1. KBiP2S6 (P21): r2SCAN slope of Eg versus pressure -9.2 meV/GPa, calculated ∂Eg/∂(ln V) 0.14 eV, calculated direct-gap volume deformation potential aV -0.04 eV, K 15.2 GPa
2. intermetallic Ti3CoNi2 (P4/mmm, No. 123): r2SCAN Ni quadrupolar coupling magnitude 2.43 MHz, highest pure quadrupole resonance frequency of nickel 1.22 MHz